Calculated properties

compound	system	functional	remark	result
hydroxylated (0001) surface of α-quartz SiO$_{2}$ with 9.7 geminal silanol groups nm⁻²	etch step (*O)2Si(OH)2 + HI(g) → (*O)2SiI(OH) + H2O(g) (HI replacing OH), 1.44 nm² cell	RPBE//r2SCAN+rVV10	not checked against measurements	adsorption energy before reaction (negative if bound) 0.13 eV; reaction energy (from the separated reactants to the separated products) 0.80 eV; reaction energy (from the separated reactants to the adsorbed products, before desorption) 0.56 eV; desorption energy of the gaseous product 0.23 eV
Si$_{0.5}$Ge$_{0.5}$(100) (2×1) reconstruction with one Cl on each atom of the dimers	etch step (*Ge)(*Si)SiCl2 + Cl2(g) → (*Si)SiCl3 + *GeCl (Cl2 breaking the Si-Ge back bond; once the site has reacted with 1 Cl2), 1.22 nm² cell	r2SCAN+rVV10	not checked against measurements; includes the strain of a crowded layer; one random arrangement of the alloy	adsorption energy before reaction (negative if bound) -0.20 eV; reaction energy (from the separated reactants to the product) -1.85 eV
Si(111), with one H on each top Si atom	etch step H2O2(g) → H2O (near the surface, with no covalent bond to it) + O (on its neighbour Si and the site's own Si), with the surface's Si-Si (the named bond) parted (the first reaction of H2O2 near the Si-Si back bond of (*Si)2Si(OH)2; once the site has reacted with 1 H2O), 1.15 nm² cell	RPBE//r2SCAN+rVV10	not checked against measurements	adsorption energy before reaction (negative if bound) -0.19 eV; reaction energy (from the separated reactants to the product) -4.56 eV
otherwise H-covered Ge(001)-2×1	reaction Ge2H6(g) → GeH3* + GeH3* (dissociative adsorption) at the two atoms of one dimer (bare Ge and bare Ge), 2.56 nm² cell	RPBE//r2SCAN+rVV10	not checked against measurements	adsorption energy before reaction (negative if bound) 0.24 eV; reaction energy (from the separated reactants to the product, at the best site found) -1.20 eV
unpassivated GaN(10$\bar{1}$0) surface	etch step *GaCl + HCl(g) → *GaCl-Cl + H (on 1 N) (HCl splitting its H-Cl bond; once the site has reacted with 1 HCl), 0.99 nm² cell	HSE06-D3(BJ)//r2SCAN+rVV10	not checked against measurements	adsorption energy before reaction (negative if bound) -0.79 eV
β-phase Si$_{3}$N$_{4}$(0001) with surface group densities of 6.0 nm⁻² (NH$_{2}$) and 6.0 nm⁻² (NH)	reaction N-H* + Si2Cl6 → N-SiCl3* + SiHCl3 (first ligand exchange; SiCl3 = trichlorosilyl), 1.50 nm² cell	RPBE//r2SCAN+rVV10	not checked against measurements; other bonds change too	adsorption energy before reaction (negative if bound) 0.85 eV
4H-SiC(0001) with H on all other sites	reaction H2(g) + Cl* → H* + HCl(g) (exchange with a surface group; the two bonds swap partners) at a surface Si atom, a neighbouring Si bears H, 0.98 nm² cell	rev-vdW-DF2//r2SCAN+rVV10	not checked against measurements	adsorption energy before reaction (negative if bound) -0.04 eV; reaction energy (from the separated reactants to the separated products) 0.97 eV; reaction energy (from the separated reactants to the adsorbed products, before desorption) 0.85 eV; desorption energy of the gaseous product 0.12 eV
adsorbate-free m-HfO$_{2}$($\bar{1}$11)	etch step NF3(g) → F (on 1 Hf) + NF2 (on 1 Hf) (NF3 breaking its N-F bond), 1.31 nm² cell	r2SCAN+rVV10	not checked against measurements	adsorption energy before reaction (negative if bound) -0.50 eV; reaction energy (from the separated reactants to the product) -1.08 eV
MgCl$_{2}$ (10$\bar{1}$4)	ligand transfer Cl* + Hacac → acac* + HCl, which hands acac to a top Mg atom (originally bonded to 5 Cl), 1.56 nm² cell	r2SCAN+rVV10	not checked against measurements	adsorption energy before reaction (negative if bound) -1.31 eV; reaction energy (from the separated reactants to the separated products) -0.13 eV; reaction energy (from the separated reactants to the adsorbed products, before desorption) 0.19 eV
Ru(0001), with a quarter layer of O in hcp hollows (2×2)	reaction MeOH → OMe* + H* (dissociative adsorption), 1.01 nm² cell	rev-vdW-DF2//r2SCAN+rVV10	not checked against measurements	adsorption energy before reaction (negative if bound) -0.97 eV; reaction energy (from the separated reactants to the product) -0.31 eV; reaction energy (from the separated reactants to the product, at the best site found) -0.91 eV
uncovered MgO(100) surface	reaction HfCl4 → HfCl3* + Cl* (dissociative adsorption), 1.41 nm² cell	RPBE//r2SCAN+rVV10	not checked against measurements	adsorption energy before reaction (negative if bound) -0.81 eV
unpassivated AlN(10$\bar{1}$0) surface	etch step Br2(g) → Br (on 1 Al and 1 N) + Br (on 1 Al) (Br2 breaking its Br-Br bond), 0.93 nm² cell	HSE06-D3(BJ)//r2SCAN+rVV10	not checked against measurements	adsorption energy before reaction (negative if bound) -1.59 eV; reaction energy (from the separated reactants to the product) -2.85 eV
amorphous InGaZnO$_{4}$ surface with 6.9 OH nm⁻²	etch step *Ga + *OH + HBr(g) → *Ga-Br + H2O(g) (HBr turning OH into H2O, with its Br going to Ga), 1.16 nm² cell	r2SCAN+rVV10	not checked against measurements; one patch of a glass that a learned potential made; the surface is metastable, as it has a lower form	adsorption energy before reaction (negative if bound) -0.47 eV; reaction energy (from the separated reactants to the separated products) -0.91 eV; reaction energy (from the separated reactants to the adsorbed products, before desorption) -1.62 eV; desorption energy of the gaseous product 0.71 eV